When 4H-SiC (P63mc) with Ga on 6.25% of the Si sites (3.0×10²¹ cm⁻³) (periodic array of neutral dopants, site beside 4 C (hexagonal), at the undoped r2SCAN lattice, site symmetry 3m, no spin-orbit coupling) is calculated with HSE06 on r²SCAN geometries (remark: not checked against measurements; another form is close in energy, and other methods may prefer it; unreliable, as the coarse k-mesh may polarize the carriers falsely; its carriers are neither clearly free nor bound), the conduction band edge spin splitting (minority minus majority) is 0.019 eV.